Computed values

| crystal | symmetry | system | theory | remark | electron band mass [m0] |
|---|---|---|---|---|---|
| As2S2Se | R-3m | +1.5% biaxial strain in the (0001) plane, other dimensions held | r2SCAN | - | 0.19 |
| BaPb₂P₂O₈ | R3m | - | r2SCAN | - | 0.87 |
| LiGe2P3 | Cc | - | r2SCAN | - | 0.25 |
| Ga2TeS | R3m | -3% uniaxial strain along [1-100], other dimensions held | rev-vdW-DF2 | - | 0.14 |
| strontium lutetium hafnium oxide SrLu₂HfO₆ | R-3 | under biaxial strain of +2% in the (0001) plane | PBEsol | - | 0.43 |
| magnesium cadmium mercury telluride MgCdHg₂Te₄ | R3m | - | r2SCAN | - | 0.04 |
| yttrium copper fluoride YCuF₆ | R-3 | - | HLE17 | doubtful | 2.26 |
| La₆SiC₂I₆ | C2/m | - | TASK | doubtful | 0.75 |
| zircon-type HfSiO₄ | - | - | r2SCAN | doubtful: the result may have an error that comes from the set-up or the analysis | 3.40 |
| CBr3F3Si | C2/m | on the lattice of CCl3F3Si | HSE06+D3 | - | 1.31 |
| GeBi₂Sb₂S₇ | P-3m1 | - | TASK | - | 0.28 |
| tin mercury sulfide SnHg₃S₄ | P-43m | (001) plane strained biaxially by +2%, remaining dimensions unchanged | LDA | - | 0.29 |